DFT results

Compound & Space group & Case & Theory & Remark & Result \\
\hline
wurtzite GaN & P63mc & interstitial Co, charge +1, spin 1, about C3v symmetry, nucleus: Ga with 4 N at 1.94 to 1.96 Å, 3.81 Å from the atom with the most spin, mean of 3 alike & DD-PBE0 on HSE06 geometries & the isotropic part lacks core polarization & Fermi contact term for ⁶⁹Ga -0.79 MHz; b(⁶⁹Ga) (axial hf term, A∥ = a + 2b) -0.34 MHz \\
Mn_Cu at the (211) twin boundary in θ-CuAl$_{2}$ & - & one impurity atom per 0.74 nm² & RPBE & not checked against measurements & segregation energy at the most stable site, relative to a substitutional site in bulk CuAl$_{2}$ (negative = favorable segregation) -0.19 eV \\